Computed values

## LiBaLuO3 [Cmcm, #63]
HSE results
calculated least direct gap: 4.59 eV
calculated band gap with spin-orbit coupling: 4.36 eV
calculated least direct gap with spin-orbit coupling: 4.55 eV

## PdP2S6 [C2, #5]
r2SCAN+rVV10 results
electrons per atom (filled shells, Pd 4d): 8.6
band centre from the valence band top (filled shells, Pd 4d): -3.81 eV
electrons per atom (filled shells, P 3p): 2.9
electrons per atom (filled shells, S 3p): 4.4
band centre from the valence band top (filled shells, S 3p): -2.71 eV

## Pd3ZnIn2 [P4/mmm, #123]
r²SCAN results
energy of formation: -0.56 eV/atom

## KMnInCl4 [P21/m, #11]
r2SCAN+U+rVV10 results
mean electron mass: 1.40 m_e

## AgZn6Ga [Amm2]
r²SCAN results
reflectance (450 nm): 75 %
reflectance (550 nm): 89 %
reflectance (633 nm): 92 %
reflectance (650 nm): 92 %

## Ra2VBr6 [P21/c, #14]
r2SCAN+U+rVV10 results
nearest neighbours (V–Br): 2.64 Å
nearest neighbours (Ra–Br): 3.33 Å

## ordered CdTe0.5Se0.5 [P-4m2, #115]
r2SCAN+rVV10 results
mean electron mass: 0.10 m_e

## ScZr2Ru5B2 [P4/mbm]
r²SCAN results
quadrupole coupling size (Zr): 22.7 MHz
highest NQR line (Zr): 6.76 MHz
field gradient Vzz (B): 0.16 ×10²¹ V/m²
field gradient's asymmetry (B): 0.43
quadrupole coupling size (B): 0.157 MHz
highest NQR line (B): 0.081 MHz

## Ca3Au4Ga4 [Immm, #71]
r²SCAN results
interband ε2 (0.5 eV): 90
interband ε2 (0.75 eV): 55
interband ε2 (1 eV): 41
interband ε2 (1.25 eV): 25
interband ε2 (1.5 eV): 16
interband ε2 (2 eV): 8.6

## CaEuPBr [R3m, #160]
r2SCAN+rVV10 results
absorption of a small sphere in water (400 to 700 nm): 6.6 μm²/μm³
absorption of a small sphere in water (700 to 1350 nm): 3.4 μm²/μm³

## ScZn2 [Imma]
r²SCAN results
width of hyperbolic range: 0.00 eV
mean interband ε2 from 800 to 2500 nm: 38

## PrPt5 [P6/mmm, #191]
r²SCAN results
states at the Fermi level: 0.66 per eV per atom

## La6AuSi2 [Immm, #71]
r²SCAN results
plasma frequency: 1.43 eV
rms Fermi velocity: 1.59 ×10⁵ m/s
resistivity times mean free path: 43.1 ×10⁻¹⁶ Ω m²
lowest plasma frequency: 1.16 eV
highest plasma frequency: 1.69 eV
resistivity times mean free path along best axis: 32.1 ×10⁻¹⁶ Ω m²

## Y10PtAl3 [P63/mmc, #194]
r²SCAN results
energy of formation: -0.43 eV/atom

## CsTlCu2I4 [I222, #23]
r2SCAN+rVV10 results
electron density of states mass: 5.7 m_e
effective density of conduction states at 300 K: 3.4e+20 per cm³
distance to the next conduction band: 0.14 eV
hole mass: 7.0 m_e
hole density of states mass: 7.6 m_e
effective density of valence states at 300 K: 5.3e+20 per cm³

## SrFeO2Cl [C2/m, #12]
r2SCAN+U results
mean electron mass: 33.00 m_e

## BaNbV2O8 [P-3m1, #164]
r2SCAN+U results
nearest neighbours (V–O): 1.65 Å
nearest neighbours (Nb–O): 1.99 Å
nearest neighbours (Ba–O): 2.85 Å

## MnNiZn2 [I4/mmm, #139]
r²SCAN results
reflectance (450 nm): 52 %
reflectance (550 nm): 53 %
reflectance (633 nm): 51 %
reflectance (650 nm): 52 %

## RaLaMgRuO6 [I-4, #82]
r2SCAN shifted to the HSE06 gap results
refractive index at 589 nm (across c): 2.48
refractive index at 589 nm (along c): 2.46

## Ag2PdF4 [P21/c]
r²SCAN results
mean Bader charge (Ag): 0.79 e
mean Bader charge (Pd): 1.08 e
mean Bader charge (F): -0.66 e

## Ba3Pd4Al2 [C2/m, #12]
r²SCAN results
unscreened plasma energy of free electrons: 3.15 eV
least unscreened plasma energy over polarisations: 2.04 eV
lowest plasmon: 7.06 eV
plasmonic quality −ε1/ε2 at 633 nm: 0.50
sunlight absorbed by an opaque piece: 42 %
daylight through a 10 nm film: 43 %

## La6AsP3Se2 [C2/m]
r2SCAN+rVV10 results
elastic constant (C11): 172 GPa
elastic constant (C12): 27.4 GPa
elastic constant (C13): 32.7 GPa
elastic constant (C22): 134 GPa
elastic constant (C23): 69.8 GPa
elastic constant (C33): 128 GPa

## Rb3Nb2S11 [P21/c, #14]
r2SCAN+rVV10 shifted to the HSE06 gap results
refractive index at 589 nm (at 42° from c): 2.48
refractive index at 589 nm (along b): 2.55
refractive index at 589 nm (at 27° from a): 2.63

## half-Heusler MgNiSb
r²SCAN results
reflectance (450 nm): 33 %
reflectance (550 nm): 10 %
reflectance (633 nm): 43 %
reflectance (650 nm): 44 %